Simulation summary

M'-TaLuO$_{4}$, (11$\bar{1}$) surface; r²SCAN; surface energy γ 1.03 J/m^2
MoV$_{8}$Gd$_{7}$F$_{48}$ (C2/m); r2SCAN+U (remark: the magnetic order is undecided); net magnetization 0.56 μB/atom
PdNi$_{3}$ (I4/mmm), (112) surface; r²SCAN; surface energy γ 1.78 J/m^2
In$_{5}$As$_{3}$S$_{3}$ (Cm); r2SCAN+rVV10; modulus of rigidity (G) 20 GPa; Young's modulus E 51 GPa
AlPd$_{2}$MgLa (P4/nmm); r²SCAN; cell volume per atom 20.8 Å³/atom
CuCaBa$_{4}$Si$_{8}$B$_{4}$O$_{28}$ (Fmm2); PBE0; theoretical band gap 5.23 eV
RhRu (P$\bar{6}$m2), (0001) surface; the study of adsorption in the RPA (on RPBE's orbitals and structures); RPA energy of CO bound to a single surface atom minus that at its lowest-energy other site -0.25 eV
Pd$_{9}$Ta$_{2}$Mg (I4/mmm); r²SCAN; crystal density 12.17 g/cm³; energy above the convex hull of competing phases 51 meV atom⁻¹; atomisation energy per atom 5.03 eV atom⁻¹; electronic DOS g(E$_{F}$) 0.25 per eV per atom
RbNbSBr4 (C2); HSE06+D3; cell volume per atom 29.7 Å³/atom
SrMo6Te6 (P-6); r2SCAN+rVV10; formation energy -0.53 eV atom⁻¹
Cu$_{2}$SrO$_{2}$ (I4$_{1}$/amd), neutral oxygen vacancy, under oxygen-rich conditions; r²SCAN; ΔE$_{f}$ 4.23 eV
Cu2NiMn3O8 (P4332); r²SCAN; maximum on-site magnetic moment 2.63 μ_B; magnetization 0.58 T; ferromagnetic stabilization energy relative to the lowest competing magnetic order -35 meV per magnetic atom [experiment: CuNi0.5Mn1.5O4 (alloy, spinel): saturation moment per atom 0.45 μB (4.2 K)]
Ta3Ni4 (I4/mmm), (110) surface; r²SCAN (remark: on (110), C next to Ta, H to Ni and Ta); activation barrier E$_{a}$ for CH$_{4}$(ads) dissociation calculated with the r2SCAN functional 0.65 eV; dissociative adsorption barrier of gas-phase CH$_{4}$ (r2SCAN) 0.417 eV; r2SCAN saddle-point energy for CH$_{4}$ dissociation 0.42 eV
BaGe$_{4}$O$_{9}$ (P321), gallium atom occupying a germanium lattice site; derived from HSE06, and from the study of a defect (r2SCAN, against HSE06's band edges, with one trapped carrier's self-interaction removed); depth of the dopant acceptor level from the nearest band edge 1.63 eV
Ga$_{2}$Ni$_{3}$Sc (P$\bar{3}$m1); r²SCAN; theoretical band gap 0.00 eV
CuPS (Pnma); r2SCANh; theoretical minimum direct band gap 0.67 eV; crystal density 4.05 g/cm³; energy above the convex hull of competing phases 11 meV atom⁻¹